Calculated properties

We ran r2SCAN shifted to the HSE06 gap on Na2LiAlAs2 [Ibam] and found that its a-axis refractive index at 589 nm is 3.00, its b-axis refractive index at 589 nm is 2.96 and its refractive index along the c axis at 589 nm is 3.14.
When Sr2Pd3PtSn4 [P-4m2] is calculated with r2SCAN, the Sr 4d projected DOS at the Fermi level (states/eV per Sr atom) is 0.41, the Pd 4d projected DOS at the Fermi level (states/eV per Pd atom) is 0.24, the Pt 5d projected DOS at the Fermi level (states/eV per Pt atom) is 0.34, the Sn 5s projected DOS at the Fermi level (states/eV per Sn atom) is 0.054 and the Sn 5p projected DOS at the Fermi level (states/eV per Sn atom) is 0.50.
We ran r2SCAN on Y2CuAl3 [P63/mmc] (remark: metallic, and in good metals electrons carry most of the heat) and found that its ratio of bulk to shear moduli (K/G) is 1.41, its vl is 6.01 km/s, its transverse speed of sound is 3.62 km/s, its average sound velocity is 4.01 km/s, its ΘD is 445 K and its κL,min is 1.0 W/m·K.
When Mo3S4 [R-3] is calculated with r2SCAN, the average Bader volume of Mo is 13.2 Å^3 and the average Bader volume of S is 23.8 Å^3.
We ran r2SCAN on Fe5Al3 [Cmmm] and found that its magnetization is 1.39 T and its P(EF) is -48 %.
When Ni2MnFe3(PO4)6 [R3] is calculated with r2SCAN+U, the stiffness matrix element C11 is 233 GPa, the stiffness matrix element C12 is 107 GPa, the stiffness matrix element C13 is 82.9 GPa, the stiffness matrix element C33 is 203 GPa, the stiffness matrix element C44 is 47.1 GPa and the stiffness matrix element C14 is 0.5 GPa.
We ran r2SCAN on Y2CuAl [P4/mmm] and found that its V/N is 22.2 Å3/atom.
We ran r2SCAN+U on CaMo2O4 [Cm] and found that its me*[010] is 1.8 m0 and its me*[100] is 39 m0.
When MgGeF6·6H2O [P21/c] is calculated with r2SCAN+rVV10, the conduction-band density-of-states effective mass is 0.63 m0, the conduction band effective density of states Nc at 300 K is 1.3e+19 per cm³, the gap to the next-higher conduction band is 1.08 eV, the mh* is 19 m0, the m*_DOS,h is 14 m0 and the NV (300 K) is 1.4e+21 per cm³.
When FrZnCrF6 [Imma] is calculated with HSE06, the largest magnitude of the magnetisation integrated over one Cr-centred atomic sphere is 2.42 Bohr magnetons.
When Pd5PbP [P4/mmm] is calculated with r2SCAN, the volume-specific absorption cross-section σ_abs/V of a small sphere in H₂O (400–700 nm) is 16 μm²/μm³ and the volume-specific absorption cross-section σ_abs/V of a small sphere in H₂O (700–1350 nm) is 4.2 μm²/μm³.
We ran r2SCAN on Ca2LaZn [I4/mmm] and found that its volume-specific absorption cross-section σ_abs/V of a small sphere in H₂O (400–700 nm) is 42 μm²/μm³ and its volume-specific absorption cross-section σ_abs/V of a small sphere in H₂O (700–1350 nm) is 6.3 μm²/μm³.